We ran HSE06+BSE on cubic Ba2ZrSnO6 (Fm-3m, #225) and found that its refractive index at 589 nm with excitons is 2.102.
When β-yttrium pyrosilicate (+1% biaxial strain in the (001) plane) is calculated with HSE06+BSE, the refractive index at 589 nm with excitons is 1.850. As measured, unstrained Y2Si2O7 (phase not stated) has a refractive index of 1.744 (at 589 nm, greatest principal value).
When tetragonal zirconium dioxide is calculated with HSE06+BSE, the refractive index at 589 nm with excitons is 2.396. In experiments on ZrO2 (tetragonal, P42/nmc), the refractive index is 2.05 (film, visible region, approximate).
We ran HSE06+BSE on tetragonal Li3AgI4 (I-42m, #121) and found that its refractive index at 589 nm with excitons is 2.098.
When BaSrScAsO6 (F-43m) is calculated with G0W0+BSE, the refractive index at 589 nm with excitons is 2.085.
We ran HSE06+BSE on MgAl2O4 spinel (Fd-3m) (-2% biaxial strain in the (110) plane) and found that its refractive index at 589 nm with excitons is 1.768. As measured, unstrained MgAl2O4 (cubic spinel, Fd-3m) has a refractive index of 1.72 (ceramic).
When trigonal NaLiZnO2 (P3m1, #156) is calculated with HSE06+BSE, the refractive index at 589 nm with excitons is 2.006.
We ran HSE06+BSE on wurtsalt ZnZrN2 (+3% biaxial strain in the (0001) plane, other dimensions held) and found that its refractive index at 589 nm with excitons is 3.107.
When orthorhombic ordered SrSe0.25S0.75 (Cmmm, #65) is calculated with HSE06+BSE, the refractive index at 589 nm with excitons is 2.391.
We ran HSE06+BSE on tetragonal magnesium germanium nitride (I-42d, #122) and found that its refractive index at 589 nm with excitons is 2.333.
We ran HSE06+BSE on monoclinic Ga2Si2O7 (C2/m, #12) (on the lattice of Al2Si2O7) and found that its refractive index at 589 nm with excitons is 1.860.
When tetragonal Zn3WN4 (I-42m, #121) is calculated with HSE06+BSE, the refractive index at 589 nm with excitons is 2.696.
We ran HSE06+BSE on SrCaTe2 (R3m) and found that its refractive index at 589 nm with excitons is 2.854.
We ran HSE06+BSE on AlN (R3m) and found that its refractive index at 589 nm with excitons is 2.173. In the lab, AlN (wurtzite, P63mc) shows a refractive index of 2.15 (300 K, infrared).
We ran HSE06+BSE on orthorhombic KTO (Cmmm, #65) and found that its refractive index at 589 nm with excitons is 2.233. In the lab, KTaO3 (cubic, Pm-3m) shows a refractive index of 2.24 (single crystal, at 623 nm).
We ran HSE06+BSE on rhombohedral In3PO7 (R3m, #160) and found that its refractive index at 589 nm with excitons is 1.893.
We ran HSE06+BSE on hexagonal yttria (P-3m1, #164) (+2.4% biaxial strain in the (0001) plane, other dimensions held) and found that its refractive index at 589 nm with excitons is 2.170. As measured, unstrained Y2O3 (Ia-3) has a refractive index of 1.92 (mean index).
When cubic ordered Ga0.25Al0.75N (P-43m, #215) is calculated with HSE06+BSE, the refractive index at 589 nm with excitons is 2.271.
When zinc blende beryllium selenide (F-43m, #216) (+0.5% biaxial strain in the (001) plane) is calculated with HSE06+BSE, the refractive index at 589 nm with excitons is 2.636.
We ran HSE06+BSE on monoclinic ordered Rb0.25K0.5Na0.25Br (P2/m, #10) (+1.5% biaxial strain in the (001) plane) and found that its refractive index at 589 nm with excitons is 1.825.
When LiGaO2 (I-42d) is calculated with HSE06+BSE, the refractive index at 589 nm with excitons is 1.904. As measured, LiGaO2 (Pna21) has a refractive index of 1.7289 (single crystal, at 660 nm, least principal value).
We ran HSE06+BSE on pyrite-type SiN2 (+2.4% biaxial strain in the (001) plane) and found that its refractive index at 589 nm with excitons is 2.378.
When tetragonal magnesium oxide (P4_2/mnm, #136) is calculated with HSE06+BSE, the refractive index at 589 nm with excitons is 1.812. Experimentally, MgO (Fm-3m) has a refractive index of 1.736 (mean index).
When chalcopyrite zinc silicon nitride (at 2.5 GPa) is calculated with G0W0+BSE, the refractive index at 589 nm with excitons is 2.282. Experimentally, ZnSiN2 (Pna21) has a refractive index of 2.18 (film, at 676.4 nm, in the basal plane, TM guided mode, assumed to be n_y).
When tetragonal CaFAt (P4/nmm, #129) is calculated with HSE06+BSE, the refractive index at 589 nm with excitons is 2.290.
When chalcopyrite-type CuPN2 (+2.4% uniaxial strain along [001], other dimensions held) is calculated with HSE06+BSE, the refractive index at 589 nm with excitons is 2.422.
When tetragonal SrCu2O2 (I4_1/amd, #141) (+1.6% uniaxial strain along [110]) is calculated with HSE06+BSE, the refractive index at 589 nm with excitons is 2.535.
We ran HSE06+BSE on Mg2HfO4 (Fd-3m) and found that its refractive index at 589 nm with excitons is 1.935.
We ran G0W0+BSE on trigonal Sr2CaSe3 (P-3m1, #164) and found that its refractive index at 589 nm with excitons is 2.372.
When orthorhombic strontium scandate (Pnma, #62) is calculated with HSE06+BSE, the refractive index at 589 nm with excitons is 2.043.
When KRbAl2S4 (Pm) is calculated with G0W0+BSE, the refractive index at 589 nm with excitons is 1.858.
We ran HSE06+BSE on orthorhombic YLuO3 (Pnma, #62) (+3% biaxial strain in the (001) plane) and found that its refractive index at 589 nm with excitons is 2.089.